Simulation summary

hydroxylated monoclinic HfO2(-111), with 2.3 terminal OH and 2.3 bridging OH per nm², I atom (in HfI3; bonded to Hf) of reacted HfI4 (split into HfI3 (on Hf and O) and I (on Hf)), coverage 0.76 per nm²; HSE06 ΔSCF on r2SCAN+rVV10 geometries (remark: its lab check passed, but had no case like this; other products may be lower); I 3d5/2 binding energy (referenced to the vacuum level of the adsorbate-free surface, calibrated to one measured line): 624.28 eV
two-atom system of uncharged O and Ir in free space, putative electronic ground state; scalar-relativistic r2SCAN; energy of the HOMO with the atoms 0.2 Å apart: -5.05 eV; energy of the HOMO with the atoms 0.25 Å apart: -5.05 eV; energy of the HOMO with the atoms 0.3 Å apart: -4.61 eV; energy of the HOMO with the atoms 0.35 Å apart: -4.81 eV; energy of the HOMO with the atoms 0.4 Å apart: -4.98 eV; energy of the HOMO with the atoms 0.45 Å apart: -5.09 eV
elementary step Al(CH<sub>3</sub>CH(CH<sub>2</sub>)CH<sub>3</sub>)I2* → AlI<sub>2</sub>* + CH<sub>3</sub>CH(CH<sub>2</sub>)CH<sub>3</sub>* over γ-TiAl(110) with Al termination; harmonic transition-state theory on optB88-vdW//rev-vdW-DF2 (remark: the same calculation in rev-vdW-DF2 missed its lab check on barriers; only an estimate, as no saddle converged); log10 k<sub>fwd</sub> (s⁻¹) at 200 °C: 9.5; log10 k<sub>fwd</sub> (s⁻¹) at 300 °C: 10.0; log10 k<sub>fwd</sub> (s⁻¹) at 400 °C: 10.3; log10 of the reverse rate constant in s⁻¹ at 300 °C, per site at unit coverages: 10.7; log10 of the probability of reaction per surface impingement from the gas at 300 °C: 0.0
polar orthorhombic (Pca21) HfO2 with Sr on 6.25% of the cation sites and compensating vacancies on 3.12% of the O sites, with the dopants filling adjacent cation planes in turn, normal to the polar phase's b axis, stress-free, Hf30Sr2O62 cell, uniform polarization reversal with oxygen crossing the cation planes, through Pbcm; r2SCAN+rVV10; mean anion shift relative to the cation sublattice: 0.687 Å; effective charge per anion over the polarization reversal path: -2.05 e
germanium substituting for a single silicon atom 3.5 Å beneath the nickel-terminated (100) surface of delta-Ni<sub>2</sub>Si, lattice parameters b < a < c; RPBE on rescaled rev-vdW-DF2 geometries (remark: the same calculation in rev-vdW-DF2 missed its lab check on pure metals; the clean slab may be magnetic); Ge_Si defect formation energy with chemical potentials from solid Ge and solid Si: 0.79 eV
wurtzite AlN with Zn on 16.7% of the cation sites and V on 8.33% of the cation sites, stress-free, one quasi-random Al36Zn8V4N48 cell; LDA (remark: the same calculation in r2SCAN+rVV10 missed its lab check; the gap is narrow, which makes responses unsure); electromechanical coupling coefficient k_t²: 6.3 %
reaction cyclo[CH2CH2CH2CH2CH]* → cyclo[CH2CH2CH2CHCH]* + H* on Si-terminated C49-TiSi2(021) (axes a < c < b); RPBE//rev-vdW-DF2 (remark: the barrier may be too low, as DFT didn't follow the whole path); activation energy from the adsorbed reactant: 1.65 eV
thermal ALD of WSi2 on Si-terminated tetragonal WSi2(112) from WOCl4, then Si3H8, doses: 10 Pa for 2 s then 100 Pa for 10 s, with 5 s purges; a mean-field microkinetic model on optB88-vdW//rev-vdW-DF2 (worse than guessing on published processes) (remark: this model missed its lab check; some by-products' volatility is assumed; saturation is unsure, as dense layers rebuild the surface; no growth of WSi2, with solid SiO2 favoured; that may be false, as this functional puts deposition too far uphill; not yet steady); net growth per cycle (GPC) of Si at 100 °C: 0.00 atoms/nm²; net growth per cycle (GPC) of W at 100 °C: 0.00 atoms/nm²
lone tungsten adatom on a pseudomorphic Au monolayer film on Ru(0001); transition-state theory on RPBE with r2SCAN+rVV10's prefactor (remark: not checked against measurements; a lower route may have been missed; a lower site may have been missed; the adatom is metastable, as it's lower once it enters or rearranges the surface; functionals disagree on its spin; the added element's arrangement is assumed); per-path rate constant for hopping in the lowest-barrier direction at 25 °C: 24000 s⁻¹; per-path rate constant for hopping in the lowest-barrier direction at 100 °C: 980000 s⁻¹; per-path rate constant for hopping in the lowest-barrier direction at 250 °C: 6.6e+07 s⁻¹; per-path rate constant for hopping in the lowest-barrier direction at 400 °C: 6.9e+08 s⁻¹
Si-doped m-HfO<sub>2</sub> (P21/c), 6.25 cat% Si, Hf<sub>30</sub>Si<sub>2</sub>O<sub>64</sub> SQS supercell, one configuration, matched to the polar phase's (001) plane at 0% biaxial strain, own lowest-energy orientation; r2SCAN+rVV10; average Bader charge of Si: 3.30 e; average Bader charge of Hf: 2.72 e; average Bader charge of O: -1.38 e
amorphous In-Zn mixed oxide with a molar In-to-Zn ratio of 1:5, O atom (bonded to 4 Zn; 3.73 Å from the defect) at interstitial H (charge +1; as a hydroxyl; nearest metals Zn at 2.4 Å, Zn at 2.5 Å, Zn at 2.5 Å, Zn at 2.6 Å and Zn at 2.7 Å); HSE06 on r2SCAN geometries (remark: such values missed their lab check; a learned potential made the glass; includes a lasting rearrangement of the glass); C_Q(¹⁷O): -2.37 MHz
Σ9 (111)/(-1-15)[1-10] asymmetric tilt grain boundary in L12 Al3Sc; PBEsol (remark: not checked against measurements); work of separation per unit area: 2.18 J/m^2
sinoite (disilicon dinitride oxide), rhodium incorporated on the silicon sublattice (Rh<sub>Si</sub>); r2SCAN with HSE06 band edges (remark: less sure for a partly filled d or f shell; an unsure finite-size correction; the host's gap may be too narrow); charge-state transition level (2−/3−) referenced to the VBM: 5.08 eV; charge-state transition level (2−/3−) under the CBM: 1.53 eV; charge-state transition level (3−/4−) referenced to the VBM: 6.00 eV; charge-state transition level (3−/4−) under the CBM: 0.62 eV
clean Cu(111) surface after addition of 6.1 Cl/nm², recoil ejection of Cl from the surface, individual trajectory of chlorine recoiling perpendicularly outward from the very top of the slab, initial kinetic energy 3.812 eV, 3 Cl–Cu bonds to the surface, 0 K, 0.66 nm² cell; r2SCAN molecular dynamics; chlorine height increase Δh at 13.27 fs: 0.58 Å; chlorine height increase Δh at 24.9 fs: 1.03 Å; chlorine height increase Δh at 41.75 fs: 1.55 Å; chlorine height increase Δh at 63.04 fs: 2.08 Å; chlorine height increase Δh at 84.55 fs: 2.52 Å
gas-phase ion-pair formation e⁻ + AlMe(NEt2) → AlMe⁺ + NEt2⁻ + e⁻; B2GP-PLYP-D3(BJ)//ωB97X-D3(BJ) (remark: not checked against measurements); reaction threshold energy from thermochemistry at 0 K: 9.40 eV
TaN (tantalum(III) nitride) [P-6m2], dissolved Ru, chemical-potential range limited by precipitation of the pure elements or by vacancies forming spontaneously, without other compounds as competing phases; PBEsol on r2SCAN geometries (remark: the same calculation in r2SCAN missed its lab check; may not be converged with the cell's size; this route is in doubt); activation energy for N-vacancy-mediated diffusion at equilibrium under Ta-rich conditions, referenced to the most stable site: 8.44 eV; activation energy for N-vacancy-mediated diffusion at equilibrium under N-rich conditions, referenced to the most stable site: 16.45 eV
a free-standing (-111) film of 5 cation layers cut from monoclinic (P21/c) Hf0.5Zr0.5O2, Hf and Zr in alternate planes, at +3% biaxial strain, bare; r2SCAN on r2SCAN+rVV10 geometries (remark: not checked against measurements); surface formation energy (mean of both faces, relative to the equally strained crystal): 1.31 J/m^2; relative energy (unstrained monoclinic P21/c bulk taken as zero): 443.1 meV per cation; parent-crystal energy at the film's strain, referenced to the bulk monoclinic P21/c phase at zero strain: 60.2 meV per cation; magnitude of the vacuum-level step across the film: 0.01 eV
lone tin adatom on suspended monolayer 1H-MoS<sub>2</sub> with one Mo vacancy and its entire first S coordination shell of six atoms also vacant; RPBE on r2SCAN+rVV10 geometries (remark: the same calculation in r2SCAN+rVV10 missed its lab check; the empty opening is metastable); maximum binding energy over all sites, relative to the free atom (positive = bound): 6.60 eV; energy relative to an adatom on the pristine sheet at its deepest site: -5.97 eV
gas-phase reaction AlCl2F → AlClF + Cl; PBE0-D3(BJ) (remark: not checked against measurements); enthalpy change for the reaction at 298 K: 470.5 kJ/mol; reaction entropy ΔS at T = 298 K and p = 1 bar: 138 J/(mol K)
superlattice built from repeated rutile TiO<sub>2</sub>/GeO<sub>2</sub> (001) bilayers, period of 7 + 1 cation planes, zero-stress cell, C2/m symmetry, axes of the ideal rutile cell with a ≤ b, single domain, constant strain, T = 0 K; PBEsol (remark: the same calculation in r2SCAN+rVV10 missed its lab check; undoped rutile TiO2 comes out much too soft); mean zero-frequency dielectric permittivity ε(0): 191; ε<sub>⊥</sub>(ω = 0) normal to the layers: 215; static k-value in the a direction: 179; static permittivity in the b direction: 179; static permittivity parallel to the c axis: 215
free-standing (011) slab of polar orthorhombic (Pca21) ZrO<sub>2</sub> with 8 cation layers, polar axis ∥ c, double-sided HF adsorption at 1 per 38 Å² per face; r2SCAN+rVV10 (remark: not checked against measurements; includes the effect of the field from its faces' net charge; it may have no barrier to the lower form; only metastable); excess stress per surface in the direction of the 5.27 Å cell edge (positive values tensile): -1.04 N/m; surface excess stress per side of the slab, at right angles to the 5.27 Å cell axis (negative if compressive): 0.65 N/m; magnitude of the shear component of the excess stress per face along the 5.27 Å axis: 0.13 N/m
an isolated pair of neutral Ag and Cd atoms, lowest electronic state found; scalar-relativistic r2SCAN; energy difference ΔE between the second-lowest and lowest electronic configurations found at a separation of 0.35 Å: 0.82 eV; energy difference ΔE between the second-lowest and lowest electronic configurations found at a separation of 0.4 Å: 0.35 eV; energy difference ΔE between the second-lowest and lowest electronic configurations found at a separation of 0.45 Å: 0.01 eV; energy difference ΔE between the second-lowest and lowest electronic configurations found at a separation of 0.5 Å: 0.72 eV; energy difference ΔE between the second-lowest and lowest electronic configurations found at a separation of 1 Å: 0.88 eV; energy difference ΔE between the second-lowest and lowest electronic configurations found at a separation of 1.2 Å: 0.01 eV
antipolar orthorhombic (Pbca) Hf0.5Zr0.5O2 with Ca on 3.12% of the cation sites and compensating vacancies on 1.56% of the O sites, clamped to the polar phase's (111) plane at -3% biaxial strain, in its own lowest orientation, one quasi-random Zr16Hf15CaO63 cell; HSE06 on r2SCAN+rVV10 geometries (remark: not checked against measurements); highest occupied state relative to that of the polar Pca2_1 film (anion alignment): -0.14 eV; conduction-band offset relative to the polar Pca21 film (anion-aligned): 0.13 eV
5-layer stack of BN in Ab Bc Cb Bc Cb stacking, sites labeled bottom to top, uppercase for anions and lowercase for cations; r2SCAN+rVV10 (remark: not checked against measurements); ⟨φ⟩_2 − ⟨φ⟩_1 (layer averages of the electrostatic potential at the atoms, numbered from the lowest layer): 142.5 mV; 2D electron density gained by layer 2 from layer 1 beneath it: -3.29 ×10¹² cm⁻²; ⟨φ⟩_3 − ⟨φ⟩_2 (layer averages of the electrostatic potential at the atoms, numbered from the lowest layer): 5.7 mV; 2D electron density gained by layer 3 from layer 2 beneath it: -0.02 ×10¹² cm⁻²; ⟨φ⟩_4 − ⟨φ⟩_3 (layer averages of the electrostatic potential at the atoms, numbered from the lowest layer): -1.9 mV; 2D electron density gained by layer 4 from layer 3 beneath it: 0.00 ×10¹² cm⁻²
the gas-phase dissociation HfF(OH)2 → Hf(OH)2 + F; r2SCAN-D4//ωB97X-D3(BJ) (remark: not checked against measurements); 0 K bond dissociation energy: 7.19 eV
Cu<sub>3</sub>Al [Pmmn], jump of one host Cu atom into a neighboring Cu vacancy, 2b-to-4e migration on the copper sublattice over 2.57 Å, displacement (-0.5, -0.25, 0.17) in units of the lattice vectors, b axis longer than a; r2SCAN (remark: not checked against measurements); migration barrier: 0.86 eV; saddle-point energy relative to the final state of the forward jump: 0.92 eV
clean MgO(100) slab, C atom (bonded to H and 2 O, and to O of the surface) of intact adsorbed HCOOH, areal coverage of 0.71 per square nanometer; HSE06 ΔSCF on r2SCAN+rVV10 geometries (remark: not checked against measurements; at best metastable, as a reacted form is lower); C 1s binding energy shift vs. gaseous HCOOH (reference C bonded to H and 2 O): -2.57 eV
ScNi<sub>2</sub>Si<sub>2</sub> [I4/mmm], (111) single crystal, in-plane transport perpendicular to [1-10], fully diffuse surface scattering (p = 0); r2SCAN + a Boltzmann size-effect model (remark: not checked against measurements; its bulk resistivity comes from a calculation that missed its lab check); ρ(295 K) of a square wire, w = h = 5 nm: 23.2 μΩ-cm; ρ(295 K) of a square wire, w = h = 10 nm: 17.3 μΩ-cm; ρ(295 K) of a square wire, w = h = 20 nm: 14.3 μΩ-cm
a free-standing (100) film of 6 cation layers cut from polar orthorhombic (Pca21) HfO2, polar axis c, 1×2 cell, bare, doped with 2 Gd for Hf and 1 O vacancy per 51 Å² cell, dopants in the outermost cation layer; PBEsol on r2SCAN+rVV10 geometries (remark: the same calculation in r2SCAN+rVV10 missed its lab check; the doped film is only metastable; the doped film is only metastable with the dopants in the middle); E<sub>seg</sub> relative to the slab center (negative favors segregation): -0.678 eV per Gd
beta-trisilicon tetranitride, magnesium incorporated on the silicon sublattice complexed with phosphorus incorporated on the silicon sublattice (Mg<sub>Si</sub>–P<sub>Si</sub>), charge -1, C1 symmetry, local vibrational mode: the 2nd highest of 4 found about its light atoms, mostly of atoms other than the defect's P; RPBE at r2SCAN's lattice (remark: further local modes may be missing); harmonic vibrational frequency: 1188 cm-1
H interstitial in amorphous In-Ga-Zn-O (In:Ga:Zn = 3:2:1), E<sub>F</sub> = E<sub>CBM</sub>, μ = ½E(H<sub>2</sub>); r2SCAN (remark: a learned potential made the glass; the activation energy is too high, to judge by measurements); std. dev. over samples of the combined lowest formation energy and long-range migration barrier, charge +1: 0.10 eV
aqueous conversion of [W(OH)4(H2O)2] (distorted octahedral, triplet) to [W(OH)4(H2O)] (trigonal bipyramidal, triplet), reaction balanced with liquid water; LC-ωPBE-D3(BJ)/SMD//B3LYP-D4 with no outer waters (remark: not checked against measurements); standard-state Gibbs free energy change (25 °C): 5.4 kJ/mol